Q: What does harmonic transition-state theory on optB88-vdW//rev-vdW-DF2 give for the reaction BHF* → BH* + F* on Rh(211) (remark: the same calculation in rev-vdW-DF2 missed its lab check on barriers; a lower path, on which other bonds change too, may exist)?
A: The log10 of the forward rate coefficient in s⁻¹ at 200 °C is 2.5, the log10 of the forward rate coefficient in s⁻¹ at 300 °C is 4.2, the log10 of the forward rate coefficient in s⁻¹ at 400 °C is 5.4 and the log10 of the site-normalized backward rate constant in s⁻¹ at unit coverages, 300 °C is 2.8.